Computed values

Compound  Space group  Theory  Result
Cd2STe  P3m1  HSE06+D3  atomic volume 28.8 Å^3/atom
PrRe2Si2  Imma  r²SCAN  density 10.39 g cm⁻³; formation energy ΔEcp relative to the most competing phases -29 meV atom⁻¹; DOS at the Fermi level 0.30 per eV per atom